First-principles data

formula  case  theory  remark  result
clean silicon (001) surface with a 2×1 reconstruction  reaction BCl3(g) → BCl2* + Cl* (dissociative adsorption; the two halves go to neighbouring atoms of two dimers in one row) at whichever two nearby dimer atoms give the lowest path (bare Si and bare Si), periodic surface cell, 2.36 nm²  HSE06-D3(BJ)//r2SCAN+rVV10  not checked against measurements  adsorption energy before reaction (negative if bound) -1.28 eV; reaction energy relative to the separated reactants, product at the best site found -2.45 eV
hydroxylated α-cristobalite SiO2(101) with 4.9 single silanols per nm²  reaction O-Zr(C5H5)(NMe2)2* + H → O-Zr(C5H5)(NMe2)* + HNMe2 (ligand's removal by a hydrogen atom; following O-H* + ZrCp(NMe2)3 → O-Zr(C5H5)(NMe2)2* + HNMe2; the grafted Zr is bonded to one O of the surface), periodic surface cell, 1.63 nm²  ωB97M-V//r2SCAN+rVV10  not checked against measurements; the surface has already gained unpaired spins  adsorption energy before reaction (negative if bound) -0.39 eV